CuAg5As2S8 in C2, no. 5 | WC (remark: doubtful: it includes the strain energy of another functional's geometry) | energy of mixing from Cu3AsS4 and Ag3AsS4 in the I-42m structure -1.214 meV/atom